Simulation summary

- CaScCu$_2$Ge$_2$ [P-3m1]: SevenNet-0 (machine-learned potential) (remark: without LO-TO splitting) highest phonon wavenumber at q = 0 (without LO–TO splitting) 191 cm-1
- MgPtPdSn [Pmmm]: r²SCAN mean density of states in a window of roughly ±0.2 eV centred on E$_F$ 0.338 states/eV per atom, avg. Fermi velocity v$_F$ 8.958 10⁵ m/s, orientationally averaged unscreened plasma frequency 7.183 eV, orientation-averaged ρλ product 9.966 10⁻¹⁶ Ω m²
- MgHg$_4$Se$_2$Te$_3$ [R3m]: LAK (remark: doubtful: it includes the strain energy of another functional's geometry) formation energy from the elements -0.20 eV/atom
- GaAlFe$_6$Si$_4$ [I4/mmm], +1.5% [001] uniaxial strain: r²SCAN average strain perpendicular to the loading direction -0.377 %
- bismuth tantalate [I4$_1$/a]: r²SCAN (remark: without LO-TO splitting) highest phonon wavenumber at q = 0 (without LO–TO splitting) 808 cm-1
- SiGe [R3], P = 7.5 GPa: LDA mean density of states in a window of roughly ±0.2 eV centred on E$_F$ 0.163 states/eV per atom
- ZrNi$_5$ [Cmmm], under uniaxial strain of +1.6% in the [010] direction, other dimensions fixed: PET-OMAD-S (machine-learned potential) wavenumber of the lowest-lying optical phonon at the Brillouin zone centre (negative if imaginary) 134.1 cm-1
- FrIrF$_6$ [R-3]: PBEsol mean density of states in a window of roughly ±0.2 eV centred on E$_F$ 0.986 states/eV per atom, spin polarisation near the Fermi level -100 %, Voigt–Reuss–Hill shear modulus 4.52 GPa, Young's modulus E in the Hill approximation 11.63 GPa, stiffness matrix element C11 16.75 GPa, stiffness matrix element C12 4.56 GPa
- Lu$_7$InO$_{12}$ [Pm]: PBEsol (remark: doubtful) directional harmonic mean hole mass ⟨1/m$_h$*⟩⁻¹ 2.184 m0
- BaSr [P-6m2]: PBEsol (remark: doubtful) ρ(300 K) 86.3 micro-ohm cm
- GaAl$_4$N$_5$ [I4/m]: SevenNet-l3i5 (machine-learned potential) V/N 8.7 Å³/atom
- SrCo$_2$P$_2$ [P3$_2$21]: PBEsol (remark: without LO-TO splitting) highest phonon wavenumber at q = 0 (without LO–TO splitting) 455 cm-1
- K$_4$GaB$_3$C$_4$ [Imm2]: HSE06 mean density of states in a window of roughly ±0.4 eV centred on E$_F$ 0.107 states/eV per atom, ΔE$_{mix}$ vs. P63/mmc KBC and P63/mmc KGaC 147.6 meV per atom
- RbYTe$_2$ [R-3m]: r²SCAN m$_e$* 0.51 m0
- MgHgTe$_2$ [P-4m2], -1% (001) biaxial strain: r²SCAN wavenumber of the lowest-lying optical phonon at the Brillouin zone centre (negative if imaginary) 29.81 cm-1
- RaSnF6 [R-3, no. 148], at p = 12 GPa: HSE06+BSE ground-state direct-exciton binding energy 1.629 eV, excitation energy of the lowest-lying bright excitonic state 6.506 eV, refractive index at λ = 589 nm from the Bethe–Salpeter equation 1.653
- BaZn$_2$Pb$_3$S$_6$ [C2/m]: PBEsol V/N 23.2 Å³/atom
- ScZn$_3$GaS$_6$ [R3m]: mBEEF V/N 20.9 Å³/atom
- La$_2$S$_2$HF [P-6m2]: PBEsol directional harmonic mean hole mass ⟨1/m$_h$*⟩⁻¹ 1.037 m0, Voigt–Reuss–Hill shear modulus 51.74 GPa, Young's modulus E in the Hill approximation 130.5 GPa, stiffness matrix element C11 183.3 GPa, stiffness matrix element C12 78.10 GPa, stiffness matrix element C13 51.12 GPa
- MgVAsO$_2$F$_8$ [Cm]: HSE06+D3(BJ) calculated energy gap 4.12 eV
- SrCaGe$_2$Se$_4$ [P2/m], +2.4% (001) biaxial strain: PET-OMat-S (machine-learned potential) V/N 26.9 Å³/atom
- AgF2H [P63/mmc], +3% shear strain between [1-100] and [0001]: rev-vdW-DF2 calculated energy gap 1.41 eV
- Li$_2$Ni$_3$Si [R-3m]: HSE06 (remark: without LO-TO splitting) highest phonon wavenumber at q = 0 (without LO–TO splitting) 450 cm-1
- Cs$_2$Pd$_2$PtSe$_4$ [Fmmm], +1.5% (010) biaxial strain, out-of-plane dimension fixed: r²SCAN strain energy 1.783 meV per atom, average of the two in-plane principal stresses (tension taken as positive) 0.618 GPa
- BaCdSn [P6$_3$/mmc]: r²SCAN V/N 34.4 Å³/atom
- Ba$_2$H$_3$Br [P-3m1], [11-20], [1-100] shear strain component = +4.5%: AM05 ε$_s$ 11.9
- RbKAg$_2$Se$_2$ [P4mm]: PET-MAD-S 1.6 (machine-learned potential) K$_0$ 28 GPa
- MnAl4 [Im-3m], on the lattice of MnGa4: MVS net magnetization 0.00 μ_B/atom
- ZnScSe$_2$ [P4/mmm]: PET-OMat-S (machine-learned potential) (remark: without LO-TO splitting) highest phonon wavenumber at q = 0 (without LO–TO splitting) 242 cm-1
- Hf$_4$ZrS$_9$Te [P3m1], uniaxial [11-20] strain of -1.5%: r2SCAN+D3(BJ) mean density of states in a window of roughly ±0.4 eV centred on E$_F$ 0.169 states/eV per atom, strain energy 2.080 meV per atom, axial stress under uniaxial loading (tensile positive) -1.913 GPa
- KInC$_2$O$_6$ [R-3]: LDA calculated E$_g$^dir 4.224 eV
- V3GaC2 [P63/mmc]: HSE06 calculated energy gap 0.00 eV